{"formula": "EuZn", "sg": "Pm-3m", "xc": "DFT (r2SCAN)", "K0 [GPa]": 37}
{"formula": "triclinic Li₄Fe₂SiO₇", "sg": "P1̄, no. 2", "xc": "r²SCAN+U", "hull distance [meV per atom]": 68, "ρ_calc [g/cm^3]": 3.95}
{"formula": "tetragonal TaPd₄Zn₅", "sg": "P4/mmm, no. 123", "xc": "DFT (r2SCAN)", "Pd–Zn nearest-neighbor distance [angstrom]": 2.62, "Ta–Zn nearest-neighbor distance [angstrom]": 2.80}
{"formula": "tetragonal Ti₃Fe₄Zn", "sg": "P4/mmm, no. 123", "xc": "DFT (r2SCAN)", "absorption cross section per unit volume of a small sphere in water from 400 to 700 nm [μm²/μm³]": 13, "absorption cross section per unit volume of a small sphere in water from 700 to 1350 nm [μm²/μm³]": 6.3}
{"formula": "orthorhombic Ti₁₁Ni₄Zn₉", "sg": "Cmmm, no. 65", "xc": "DFT (r2SCAN)", "formation energy [eV/atom]": -0.32}
{"formula": "KTaWO6", "sg": "Ima2", "xc": "DFT (r2SCAN)", "E_coh with spin-orbit coupling [eV/atom]": 6.35}
{"formula": "orthorhombic strontium tantalum oxynitride", "sg": "Pmn2₁, no. 31", "xc": "DFT (r2SCAN)", "elastic stiffness C11 [GPa]": 350, "elastic stiffness C12 [GPa]": 92.4, "elastic stiffness C13 [GPa]": 89.8, "elastic stiffness C22 [GPa]": 297, "elastic stiffness C23 [GPa]": 63.3, "elastic stiffness C33 [GPa]": 298}
{"formula": "rhombohedral SrMg₂In₄Al", "sg": "R3̄m, no. 166", "xc": "DFT (r2SCAN)", "ε″ (interband, 3 eV)": 11, "ε″ (interband, 5 eV)": 1.9}